Calculated properties

α-cristobalite SiO₂(101) with OSiMe3 and OH coverages of 2.4 and 2.4 nm⁻², C atom (bonded to H, O and 2 C) of intact adsorbed AlMe2(OiPr), adsorption density 0.61 nm⁻²
functional: r2SCAN ΔSCF on r2SCAN+rVV10 geometries
remark: its lab check passed, but had no case like this; one of several forms of this termination
C 1s BE (vs. E_vac of the adsorbate-free surface, one-point calibration to experiment): 290.37 eV